DFT results

We ran HSE06 on GaGeSbO6 in P4_2nm, No. 102 and found that its calculated least direct gap is 3.26 eV. When Au3Sn2Ge3As6 in I-43m, No. 217 is calculated with r2SCAN, the magnetic moment is 0.00 μB per atom. When hafnium silicon telluride (HfSiTe) in P4/nmm, No. 129 (spin-orbit: if heavy) is calculated with the Boltzmann equation for a metal (on r2SCAN's electron-phonon coupling, with PBEsol's spin-orbit correction), the phonon-limited resistivity at 300 K in r2SCAN, with any correction for spin-orbit coupling is 18.82 μΩ cm, the phonon-limited resistivity at 300 K along the best direction is 12.90 μΩ cm, the ratio of the highest to the lowest resistivity by direction is 17.85, the mean free path of electrons at 300 K in r2SCAN, with any correction for spin-orbit coupling is 15.8 nm, the Drude lifetime of the electrons at 300 K in r2SCAN, with any correction for spin-orbit coupling is 21.6 fs and the resistivity at 300 K of a square wire 8 nm wide in r2SCAN, with any correction for spin-orbit coupling is 32.4 μΩ cm. When Nb2W2AlC3 in P63/mmc is calculated with r2SCAN, the volume is 12.5 Å³ per atom. We ran r2SCAN on TaW2GeSi5 in P4/nmm, No. 129 and found that its shear modulus is 183 GPa and its Young's modulus is 426 GPa. When marcasite-type ruthenium ditelluride in Pnnm, No. 58 (temperature: 900, bands: hse06, carriers: electrons, doping: 19) is calculated with strained cells' levels (r2SCAN, without spin-orbit coupling), the electrons' deformation potential is 3.3 eV. When CuTeBr in P4_122, No. 91 is calculated with optB86b-vdW, the magnetic moment is 0.00 μB per atom. When Sm5TaMoO12 in C2, No. 5 is calculated with r2SCAN, of the electrons alone, at long wavelengths, the birefringence is 0.191 and the refractive index is 2.113.